HISS predicts that InGaAs2 (P-4m2) has a calculated smallest direct gap of 0.973 eV. Experimentally, Ga0.5In0.5As (alloy, F-43m) has a band gap of 0.72 eV (polycrystal, 300 K, direct, n = 5e16 to 2.5e18 cm-3, photoconductivity).